Simulation summary

When tetragonal Hf9Pd4Au in P4/mmm is calculated with DFT-r2SCAN, the net spin moment is 0.00 μB/atom.
When triclinic Mg4Fe8(PO4)(SO4)7F8 in P1 is calculated with r²SCAN+U (remark: the magnetic order is undecided), the net spin moment is 0.02 μB/atom.
We ran DFT-r2SCAN on rhombohedral Pb5Ir3O14 in R-3m and found that its net spin moment is 0.00 μB/atom.
We ran HSEsol on rhombohedral PdIn32Sn8S31 in R3 and found that its net spin moment is 0.00 μB/atom.
When tetragonal TlCu4S3 in P4/mmm is calculated with DFT-r2SCAN, the net spin moment is 0.00 μB/atom.
When ZnHf2O5 in Cmcm is calculated with DFT-r2SCAN, the net spin moment is 0.00 μB/atom.
We ran r²SCAN+rVV10 on Na2CuAs in Cmcm and found that its net spin moment is 0.00 μB/atom.
We ran DFT-r2SCAN on NiHf11O24 in P1 and found that its net spin moment is 0.00 μB/atom.
When tetragonal La2CoN2 in I4/mmm is calculated with DFT-r2SCAN (remark: the magnetic order is undecided), the net spin moment is 0.00 μB/atom.
When tetragonal Mn8Pt7B in I4/mmm is calculated with DFT-r2SCAN, the net spin moment is 0.00 μB/atom.
We ran r²SCAN+rVV10 on tetragonal BaSrZnTeO6 in P4/nmm and found that its net spin moment is 0.00 μB/atom.
We ran DFT-r2SCAN on trigonal Ac4O5Te in P-3m1 and found that its net spin moment is 0.00 μB/atom.